Simulation summary

| compound | symmetry | system | theory | remark | result |
|---|---|---|---|---|---|
| CdZn3O4 | Pm | - | LDA | doubtful: the gap is so narrow that the bands may be inverted | hole conductivity effective mass (directional harmonic mean) 0.182 m_0 |
| Sn2Se3Te | - | sheet, on the lattice of Pt2Se3Te | PBE+D3(BJ) | - | mean nearest-neighbour (NN) spacing 2.757 Å; out-of-plane distance between the outermost atoms 9.700 Å; mean distance d_avg of the 6 nearest atoms from the Sn site 2.773 Å |